Calculated properties

Q: What does mBEEF give for neutral platinum on the nickel site in CoPtNiSi3 [R3m, no. 160] (simulation box of 24 atoms)?
A: The near-Fermi-level density of states (DOS, window half-width ≈ 0.4 eV) is 0.456 states/eV per atom.